Calculated properties

At the MACE-MPA-0 (machine-learned potential) level, RuCo3Sr8 (#221) shows a modulus of rigidity (Hill average) of 6.59 GPa, a Young's modulus E in the Hill approximation of 17.49 GPa, an elastic stiffness coefficient c11 of 50.18 GPa, an elastic stiffness coefficient c12 of 0.15 GPa, an elastic stiffness coefficient c44 of 1.44 GPa and a Poisson's ratio (Voigt–Reuss–Hill average) of 0.327.

At the PET-OMAD-S+D3(BJ) (machine-learned potential) level, ordered AlSb0.25As0.75 (#4) shows a modulus of rigidity (Hill average) of 35.03 GPa, a Young's modulus E in the Hill approximation of 89.36 GPa, a frequency of the highest optical mode at Γ in the computed cell of 352.4 1/cm, a mixing energy relative to AlAs and AlSb in the Pa-3 structure of 13.43 meV per atom, a Poisson's ratio (Voigt–Reuss–Hill average) of 0.276 and a Vickers hardness HV from an empirical formula of 5.289 GPa.